Relaxed structures from a DFT study of the reaction Sc(MeCp)3* → Sc(cyclo[C(CH2)CHCHCHCH])(MeCp)2* + H* on Al/Sc-terminated Al3Sc(111) precovered with 6.9 H per nm²

They can include metastable forms and reference structures, such as a clean host or a free molecule. Learned potentials proposed many of the starting structures, and made any amorphous part.

A slab (Al84H14Sc28), relaxed in rev-vdW-DF2 with the first 56 atoms held:
126
Lattice="15.3199 0 0 -7.66 13.2674 0 0 0 30" pbc="T T F"
Sc 0 0 6
Al 7.66 0 6
Al 2.736 0.948 6
Al 10.396 0.948 6
Sc 5.471 1.895 6
Al 13.131 1.895 6
Al 0.547 2.843 6
Al 8.207 2.843 6
Al 3.283 3.791 6
Sc 10.943 3.791 6
Al -1.641 4.738 6
Al 6.019 4.738 6
Sc 1.094 5.686 6
Al 8.754 5.686 6
Al -3.83 6.634 6
Al 3.83 6.634 6
Al -1.094 7.581 6
Sc 6.566 7.581 6
Al 1.641 8.529 6
Al 9.301 8.529 6
Sc -3.283 9.477 6
Al 4.377 9.477 6
Al -0.547 10.424 6
Al 7.113 10.424 6
Al -5.471 11.372 6
Sc 2.189 11.372 6
Al -2.736 12.32 6
Al 4.924 12.32 6
Al 6.019 0.316 8.364
Al 13.678 0.316 8.364
Al 1.094 1.264 8.364
Sc 8.754 1.264 8.364
Al 3.83 2.211 8.364
Al 11.49 2.211 8.364
Sc -1.094 3.159 8.364
Al 6.566 3.159 8.364
Al 1.641 4.107 8.364
Al 9.301 4.107 8.364
Sc 4.377 5.054 8.364
Al 12.037 5.054 8.364
Al -0.547 6.002 8.364
Al 7.113 6.002 8.364
Al 2.189 6.95 8.364
Sc 9.848 6.95 8.364
Al -2.736 7.897 8.364
Al 4.924 7.897 8.364
Sc 0 8.845 8.364
Al 7.66 8.845 8.364
Al -4.924 9.793 8.364
Al 2.736 9.793 8.364
Al -2.189 10.74 8.364
Sc 5.471 10.74 8.364
Al 0.547 11.688 8.364
Al 8.207 11.688 8.364
Sc -4.377 12.636 8.364
Al 3.283 12.636 8.364
Sc 12.048 0.623 10.72
Al 7.124 1.588 10.738
Sc 2.192 2.533 10.716
Al 4.935 3.46 10.734
Al 12.575 3.477 10.737
Sc 7.667 4.428 10.733
Sc -2.182 6.318 10.723
Al 8.208 7.268 10.724
Al -4.372 8.224 10.727
Sc 3.268 8.209 10.713
Al 6.022 9.135 10.732
Al -1.653 9.176 10.735
Sc 8.758 10.114 10.73
Al -3.833 11.072 10.727
Sc -1.095 12.023 10.728
Al 6.572 12.001 10.74
Al 4.351 0.61 10.799
Al -0.558 1.583 10.771
Al 9.846 2.539 10.774
Al 0.014 4.412 10.779
Al 2.76 5.365 10.815
Al 10.414 5.393 10.756
Al 5.482 6.302 10.769
Al 0.532 7.258 10.777
Al 1.077 10.124 10.776
Al 3.827 11.035 10.774
Al -6.025 12.971 10.762
Al 1.66 12.959 10.77
Sc 5.509 1.884 13.099
Sc 10.961 3.844 13.122
Al -1.613 4.659 13.147
Al 8.835 5.752 13.119
Sc 6.628 7.572 13.119
Al 1.556 8.547 13.13
Al 9.352 8.493 13.122
Sc -3.329 9.52 13.086
Al 7.045 10.403 13.126
Sc 2.18 11.376 13.142
Al 4.924 12.247 13.121
Sc 7.625 13.221 13.128
Al 7.736 0.089 13.151
Al 10.42 1.015 13.176
Al 13.118 1.905 13.202
Al 0.523 2.787 13.203
Al 8.214 2.845 13.209
Al 3.338 3.788 13.22
Al 5.998 4.718 13.231
Sc 1.083 5.691 13.151
Al 3.883 6.645 13.172
Al -3.802 6.702 13.18
Al -1.138 7.642 13.2
Al 4.397 9.421 13.164
Al -0.61 10.42 13.194
Al -5.416 11.476 13.16
Al -2.758 12.329 13.205
Al 2.733 0.986 13.254
H 6.119 0.216 14.126
H 13.523 0.247 14.148
H 9.218 4.247 14.14
H 12.164 5.161 14.14
H 7.268 5.905 14.134
H -0.704 5.974 14.147
H 2.241 7.088 14.135
H 7.804 8.941 14.13
H 2.715 9.649 14.144
H -5.086 9.864 14.117
H 8.237 11.511 14.121
H 0.428 11.803 14.148
H 3.424 12.679 14.146
H 1.713 4.012 14.159
